Calculated properties

[HISS] interstitial H in amorphous In-Nb oxide (In:Nb = 5:1), Fermi level at the conduction band minimum, against ½H2 (remark: a learned potential made the glass; not checked against measurements; single trapped electrons weren't searched, and may be lower in hybrids; some of its traps are shallow in r2SCAN, and may ionise in a larger cell): standard deviation of the formation energy over sites, charge state -1 = 0.43 eV
[HISS] oxygen vacancy in amorphous mixed Sn–Zn oxide, metal ratio Sn:Zn = 2:1, Fermi level at the conduction band minimum, against ½O2 (remark: a learned potential made the glass; not checked against measurements; some of its traps are shallow in r2SCAN, and may ionise in a larger cell): standard deviation of the formation energy over sites, charge state 0 = 0.54 eV